## Mn monomer at an A step (square microfacet) on Hf(0001)
transition-state theory on r2SCAN+rVV10 with PBEsol's prefactor results
remark: this method missed its lab check on barriers; the search for paths was incomplete; a saddle lies slightly off the traced path; functionals disagree on its spin; the slab's magnetism may be an artefact; the prefactor is assumed, and may be tenfold off
jump rate per path over the step edge to the lower terrace at 25 °C: 4.2e-06 s⁻¹
jump rate per path over the step edge to the lower terrace at 100 °C: 0.014 s⁻¹
jump rate per path over the step edge to the lower terrace at 250 °C: 150 s⁻¹
jump rate per path over the step edge to the lower terrace at 400 °C: 26000 s⁻¹

## Ti monomer at an A step (square microfacet) on Cu(111)
transition-state theory on r2SCAN+rVV10 results
remark: this method missed its lab check on barriers; the adatom is metastable, as it's lower once it enters or rearranges the surface
jump rate per path over the step edge to the lower terrace at 25 °C: 0.0015 s⁻¹
jump rate per path over the step edge to the lower terrace at 100 °C: 1.5 s⁻¹
jump rate per path over the step edge to the lower terrace at 250 °C: 4300 s⁻¹
jump rate per path over the step edge to the lower terrace at 400 °C: 350000 s⁻¹

## single Ir atom adsorbed at a close-packed step of Ta(110)
transition-state theory on r2SCAN+rVV10 with PBEsol's prefactor results
remark: this method missed its lab check on barriers; the program warned about an electronic state; the slab's magnetism may be an artefact
jump rate per path over the step edge to the lower terrace at 25 °C: 4.8e-20 s⁻¹
jump rate per path over the step edge to the lower terrace at 100 °C: 1e-13 s⁻¹
jump rate per path over the step edge to the lower terrace at 250 °C: 1.6e-06 s⁻¹
jump rate per path over the step edge to the lower terrace at 400 °C: 0.016 s⁻¹

## single Zn adatom at a triangular-microfacet step edge (B step) on the (0001) face of Ru
transition-state theory on r2SCAN+rVV10 with PBEsol's prefactor results
remark: this method missed its lab check on barriers; the program warned about an electronic state; the slab's magnetism may be an artefact
jump rate per path over the step edge to the lower terrace at 25 °C: 34000 s⁻¹
jump rate per path over the step edge to the lower terrace at 100 °C: 1.3e+06 s⁻¹
jump rate per path over the step edge to the lower terrace at 250 °C: 8.3e+07 s⁻¹
jump rate per path over the step edge to the lower terrace at 400 °C: 8.3e+08 s⁻¹

## a single Hf adatom at an A step (with a square microfacet) of Ti(0001)
transition-state theory on RPBE with PBEsol's prefactor results
remark: the same calculation in r2SCAN+rVV10 missed its lab check on barriers
jump rate per path over the step edge to the lower terrace at 25 °C: 1.4e-13 s⁻¹
jump rate per path over the step edge to the lower terrace at 100 °C: 1.4e-08 s⁻¹
jump rate per path over the step edge to the lower terrace at 250 °C: 0.0069 s⁻¹
jump rate per path over the step edge to the lower terrace at 400 °C: 10 s⁻¹

## single W atom adsorbed at a close-packed step of Ir(100)
transition-state theory on PBEsol with r2SCAN+rVV10's prefactor results
remark: the same calculation in r2SCAN+rVV10 missed its lab check on barriers; the adatom is metastable, as it's lower once it enters or rearranges the surface
jump rate per path over the step edge to the lower terrace at 25 °C: 5.6e-26 s⁻¹
jump rate per path over the step edge to the lower terrace at 100 °C: 2.1e-18 s⁻¹
jump rate per path over the step edge to the lower terrace at 250 °C: 8.9e-10 s⁻¹
jump rate per path over the step edge to the lower terrace at 400 °C: 5.4e-05 s⁻¹

## single Au atom adsorbed at a close-packed step of Nb(110)
transition-state theory on RPBE with PBEsol's prefactor results
remark: the same calculation in r2SCAN+rVV10 missed its lab check on barriers; the slab's magnetism may be an artefact
jump rate per path over the step edge to the lower terrace at 25 °C: 7.6e+06 s⁻¹
jump rate per path over the step edge to the lower terrace at 100 °C: 8e+07 s⁻¹
jump rate per path over the step edge to the lower terrace at 250 °C: 1.2e+09 s⁻¹
jump rate per path over the step edge to the lower terrace at 400 °C: 5.2e+09 s⁻¹

## single Sn adatom at a triangular-microfacet step edge (B step) on the (111) face of Pt
transition-state theory on RPBE with PBEsol's prefactor results
remark: the same calculation in r2SCAN+rVV10 missed its lab check on barriers; the program warned about an electronic state
jump rate per path over the step edge to the lower terrace at 25 °C: 270000 s⁻¹
jump rate per path over the step edge to the lower terrace at 100 °C: 6.2e+06 s⁻¹
jump rate per path over the step edge to the lower terrace at 250 °C: 2.1e+08 s⁻¹
jump rate per path over the step edge to the lower terrace at 400 °C: 1.5e+09 s⁻¹

## single Ir adatom at a triangular-microfacet step edge (B step) on the (0001) face of Zr
transition-state theory on r2SCAN+rVV10 with PBEsol's prefactor results
remark: this method missed its lab check on barriers; the slab's magnetism may be an artefact
jump rate per path over the step edge to the lower terrace at 25 °C: 2.6e-21 s⁻¹
jump rate per path over the step edge to the lower terrace at 100 °C: 1.1e-14 s⁻¹
jump rate per path over the step edge to the lower terrace at 250 °C: 3.9e-07 s⁻¹
jump rate per path over the step edge to the lower terrace at 400 °C: 0.0059 s⁻¹